{"formula": "the aqueous cleavage of the Si-O bond of Si(CH2CH2CF3)(OH)2-OSiH3 (a cluster model of a low-k film or a silane's monolayer) by HF", "case": "3 further explicit waters, etchant at 1 mol/L, associative path", "xc": "ωB97M-V/C-PCM//B3LYP-D4", "remark": "this method missed its lab check; the change with temperature is unreliable", "log10 k (Eyring, per bond, k in s⁻¹, 80 °C, 1 M etchant)": 0.7}
{"formula": "amorphous gallium zinc oxide with an atomic Ga:Zn ratio of 1:1", "case": "Zn atom (with a share of the trapped electrons; neighbours O at 2.03, 2.08 and 2.09 Å; nearest metal Ga at 2.50 Å; 1.66 Å from the defect) at an O vacancy holding one H (charge -1; as H on metal; the missing O was bonded to 2 Ga and 1 Zn; nearest metals Zn at 1.7 Å, Ga at 1.7 Å, Ga at 2.1 Å, Zn at 3.4 Å and Ga at 3.5 Å)", "xc": "LAK on r2SCAN geometries", "remark": "such values missed their lab check; a learned potential made the glass; metals trap two of the electrons", "⁶⁷Zn NMR quadrupolar coupling parameter C_Q [MHz]": -17.8, "EFG asymmetry parameter η": 0.40}
{"formula": "cleavage of the Ta–O bond by H3PO4 in water for the TaO(OH)2-OTaO(OH)2 cluster model of Ta2O5", "case": "1 further explicit water, [etchant] = 1 M, path with the metal binding the incoming group first", "xc": "LC-ωPBE-D3(BJ)/SMD//B3LYP-D4", "remark": "this method missed its lab check; includes the metal's uptake of water; the metal may hold too few waters; forms with a further bridge, which can be much lower, were left out", "ΔG of the reactant complex vs. separated reactants (25 °C) [kJ mol⁻¹]": -34.8, "free energy of intermediate 1 (bond not yet cleaved, new ligand other than water bound to the metal) at 25 °C with respect to the separated reactants [kJ mol⁻¹]": -84.1, "ΔG(separated reactants → TS2) for Ta–O bond formation with transfer of H at 25 °C [kJ mol⁻¹]": -75.8, "Gibbs free energy of the second intermediate (bond intact, new non-water ligand on the metal) relative to the separated reactants at 25 °C [kJ mol⁻¹]": -101.3, "TS3 free energy vs. free reactants (Ta-O bond rupture, 25 °C) [kJ mol⁻¹]": -35.9, "ΔG of the product complex vs. separated reactants (25 °C) [kJ mol⁻¹]": -49.1}
{"formula": "amorphous indium zinc oxide with an atomic In:Zn ratio of 2:1", "case": "O atom (bonded to 3 In and 1 Zn at 2.08 to 2.50 Å), defect-free, melt-quenched sample 5", "xc": "r2SCAN with semicore states", "remark": "such values missed their lab check; a learned potential made the glass", "C_Q (e²qQ/h) of ¹⁷O [MHz]": 3.52}
{"formula": "SiO2 on Si0.75Ge0.25(110) strained to Si", "case": "Si dangling bond (backed by three Si, a centre of the Pb family) near the interface, 0.7 Å into the Si0.75Ge0.25 from interface 2, total charge -1, reaction: Si-H + H in a bond of the channel → bare Si + H2", "xc": "HSE", "remark": "one path at one site in one model; the bonds that change differ from those named; this method missed its lab check", "energy of the initial state relative to the neutral dangling bond alone, H2 in the gas and an electron at the conduction edge of Si0.75Ge0.25 [eV]": 0.69, "energy of the final state relative to the neutral dangling bond alone, H2 in the gas and an electron at the conduction edge of Si0.75Ge0.25 [eV]": 0.56}
{"formula": "CH3CH2OH adsorbed on Ir(111) with a precoverage of 2.9 PF3 nm⁻²", "case": "A = 1.03 nm²", "xc": "RPBE//rev-vdW-DF2", "remark": "the same calculation in rev-vdW-DF2 missed its lab check on clean surfaces", "adsorbate binding energy (negative = attractive) [eV]": -0.03, "change in adsorption energy relative to the clean surface (positive = weaker binding) [eV]": -0.07}
{"formula": "zinc-blende Si0.5Ge0.5", "sg": "F-43m", "case": "B_Si-F_i pair, an ordered alloy, charge -1, spin 1/2, about C3v symmetry, nucleus: F with 1 B at 1.43 Å, part of the defect, 2.2 Å from the atom with the most spin", "xc": "PBEsol on HSE06 geometries", "remark": "this charge is never the stable one; probably depends on the cell's size; in a test radical the isotropic part was over 25% off the all-electron value", "¹⁹F isotropic hfc constant [MHz]": 266, "anisotropic ¹⁹F hyperfine constant b (A∥ = a + 2b) [MHz]": 14.6}
{"formula": "gaseous ZnCl(NMe2)", "case": "name: chloro(dimethylamido)zinc", "xc": "binary-encounter-Bethe (BEB) theory on Hartree-Fock orbitals with an ωB97M-V threshold", "remark": "this method missed its lab check", "maximum total EI cross section [Å²]": 13.5}
{"formula": "fluorinated monoclinic HfO2(-111) with a surface F density of 18.3 × 10¹⁴ cm⁻²", "case": "C atom (bonded to 3 H and C, and to Hf of the surface) of intact adsorbed AlMe2(OiPr), coverage = 0.76/nm2", "xc": "HSE06 ΔSCF on r2SCAN+rVV10 geometries", "remark": "its lab check passed, but had no case like this; the surface is metastable, as it has a lower form; a bond of the surface opens", "C 1s core-level binding energy (CLBE, from the surface's pre-adsorption vacuum level, aligned to one measured peak) [eV]": 292.41}
{"formula": "a Ge dangling bond (backed by three Ge) with B in place of the Ge near the interface of HfO2 on Ge(001)", "case": "0.6 Å into the Ge from interface 2, the lower (001) face of Ge against HfO2", "xc": "HSE", "remark": "one site in one model", "total spin moment in charge state -1 [Bohr magnetons]": 1, "length of the shortest bond formed by the B atom, with Ge, charge state -1 [Å]": 2.061, "IAO-based partial atomic charge on B at total charge -1 [e]": -0.61, "Hirshfeld spin on the main spin-bearing atom, B, q = -1 [Bohr magnetons]": 0.50}
{"formula": "monoclinic zirconium oxide", "case": "Ge_Zr center, uncharged defects at 1E20/cm3, mean over crystal directions", "xc": "HSE06 (partly with r2SCAN force constants) + T-matrix and Boltzmann transport", "remark": "the same calculation in r2SCAN missed its lab check; the host's anharmonic force constants fit less well than usual", "phonon thermal conductivity at 300 K with the defect's mass mismatch but unchanged force constants [W m⁻¹ K⁻¹]": 10.6, "phonon thermal conductivity at 300 K with defect-induced force-constant changes but no mass difference [W m⁻¹ K⁻¹]": 9.10}
{"formula": "aqueous-phase HF2⁻ attack cleaving the Ti–N linkage of the TiF3-NH2 cluster representing an oxidized titanium nitride surface", "case": "1 M etchant, 3 more waters treated explicitly, bond from the metal to the incoming group forms first", "xc": "LC-ωPBE-D3(BJ)/SMD//B3LYP-D4", "remark": "this method missed its lab check; another path, with a much lower barrier, may be taken instead; the metal has fewer neighbors than in many solids, so may react far more easily than its film; the metal may hold too few waters; ωB97M-V's barriers on metals are below measured ones", "Gibbs free energy barrier at 25 °C (largest rise from the reactants or any preceding minimum) [kJ mol⁻¹]": 50.7, "log10 k (Eyring, per bond, k in s⁻¹, 25 °C, 1 M etchant)": 3.9}